Q: What does HSE06 ΔSCF on r2SCAN+rVV10 geometries give for an F atom (bonded to Cl, and to Al of the surface) of intact adsorbed ClF3 on Al2O3(0001) (α phase, clean surface) (coverage 0.73 per nm²) (remark: not checked against measurements; at best metastable, as a reacted form is lower; less sure, as electrons probably drifted into a level that the hole pulls down)?
A: The F 1s XPS peak shift on the binding-energy scale (zero at F bonded to Cl in gas-phase ClF3, with its heavy neighbor 1.71 Å away) is -0.78 eV.